DFT results

Crystal & Symmetry & Theory & CBM effective mass [m₀] \\
\hline
PbGe₂SeTe₂ & P3m1 & r2SCAN+rVV10 & 0.22 \\